First-principles data

1. SiCl4 adsorbed on Si-terminated IrSi(011) (axes b < a < c) precovered with 3.8 PF3 per nm², periodic surface cell of 1.57 square nanometres: rev-vdW-DF2 r_max(Cl–Si), adsorbate-internal bonds 2.04 angstrom